Formula	System	Method	Remark	Core-level In 3d binding-energy shift (relative to its element's mean in the defect-free film) [eV]
InGaZnO4 (amorphous, low density, 4.75 g/cm³)	In atom (with a share of the trapped electrons; neighbours O at 2.13 and 2.19 Å; nearest metal Zn at 3.25 Å; 3.08 Å from the defect) at an O vacancy holding one H (charge -1; as H on metal; the missing O was bonded to 2 In and 1 Ga; nearest metals Ga at 1.9 Å, In at 2.0 Å, In at 3.1 Å, Zn at 3.1 Å and In at 3.8 Å)	r2SCAN ΔSCF	not checked against measurements; a learned potential made the glass; it may ionize in a larger cell; metals trap two of the electrons, and in HSE06 such forms are almost never as stable as charge +1; without the cell's charged background, about 0.2 eV higher per unit of positive charge	-0.91